DFT results

BiSbSSe2 (space group C2/m); rVV10; formation energy: -0.35 eV atom⁻¹
Zr6PdIn (space group Pm-3, no. 200); PBEsol; formation energy: -0.31 eV atom⁻¹
PbSe (lead selenide) (space group P63mc, no. 186); optPBE-vdW; formation energy: -0.39 eV atom⁻¹ [experiment: PbSe (Fm-3m): formation enthalpy = -102.9 kJ/mol (298 K)]
MgZnIn (space group P-62m, no. 189); WC; formation energy: -0.04 eV atom⁻¹
MoAl4 (space group I4/m, no. 87); HSE06 (remark: doubtful: it includes the strain energy of another functional's geometry); formation energy: -0.25 eV atom⁻¹
LaYV2O8 (space group I-4, no. 82); r²SCAN; formation energy: -3.26 eV atom⁻¹
ScAg5 (space group P-62m); LDA; formation energy: -0.16 eV atom⁻¹
BaCu2InS4 (space group I222, no. 23); PBEsol; formation energy: -0.80 eV atom⁻¹